First-principles data

Q: What does r²SCAN give for HInS₂ in Pmn2₁?
A: The electronic contribution to the dielectric constant is 6.68, the min. optical phonon freq. (Γ point) is 62 cm^-1, the highest Γ-point phonon frequency including LO–TO splitting is 2270 cm^-1 and the average frequency ω_avg of the polar lattice vibrations is 103 cm^-1.

Q: What does HSE give for CsN₆Rb in P4/mcc?
A: The computed minimum direct band gap is 5.55 eV and the computed energy gap including spin-orbit interaction is 5.55 eV.

Task: estimate the r²SCAN result for Ni₄P₉Si₃ in R3.
Answer: V/N 14.9 A^3/atom

Q: What does r²SCAN+rVV10 give for S₂₈Ti₉Zr₅ in P2/m (remark: without LO-TO splitting)?
A: The highest optical phonon frequency at Γ is 371 cm^-1.

Task: estimate the r²SCAN+rVV10 result for lithium alanate (LiAlH₄) in P2₁/c.
Answer: Raman scattering efficiency of the strongest peak in the 1500–3000 cm⁻¹ range 586.5 10⁻⁹ per cm and steradian

Task: estimate the r²SCAN result for BiHf₃ in I4/mmm.
Answer: maximum local magnetic moment 0.23 μ_B, magnetization 0.07 T, Fermi-level spin polarization magnitude 14 % and magnetic energy difference ΔE = E_other − EFM (lowest-energy other order) 5.6 meV per magnetic atom

Q: What does rev-vdW-DF2 give for phosphorus(III) iodide (PI₃) in P31m?
A: The crystal density is 3.90 g cm⁻³.
When PI3 (phase not stated) is measured, the density is 4.294 g/cm³ (194 K).

Task: estimate the HSE result for Al₂B₄MoTc₃ in Amm2.
Answer: crystal density 7.72 g cm⁻³

Task: estimate the phonons alone in r²SCAN, at 300 K result for ThBeGe in P-6m2.
Answer: r2SCAN electron mean free path at 300 K 25.8 nm

Q: What does r²SCAN give for As₃Ca₂Pd₄ in I4̄m2?
A: The hyperbolic bandwidth is 0.03 eV, the C* is 6, the CIE 1976 lightness (L*) is 73, the a* value is 5, the b* (yellowness/blueness) is 3 and the minimum ħω_p over polarizations is 2.29 eV.

Q: What does r²SCAN give for I₆PtTl₂ in Fm3̄m?
A: The crystal density is 6.57 g cm⁻³, the energy relative to the most stable decomposition products is 18 meV/atom and the cohesive energy Ec is 2.38 eV/atom.

Q: What does GW (G0W0 from r²SCAN) give for Br₂PdPtS in Cm (start: r²SCAN)?
A: The computed energy band gap is 1.50 eV.

Task: estimate the r²SCAN result for C₄CuN₃ in P2₁.
Answer: electronic contribution to the dielectric constant 3.93

Q: What does r²SCAN give for Ba₂HfO₆Pb in R3̄?
A: The V/N is 15.1 A^3/atom.

Task: estimate the r²SCAN result for HfN₄ScTi₂ in R3m.
Answer: V/N 10.4 A^3/atom

Q: What does r²SCAN give for Sr2Ca4N3Cl3 in P-3m1?
A: The formation enthalpy is -1.76 eV/atom.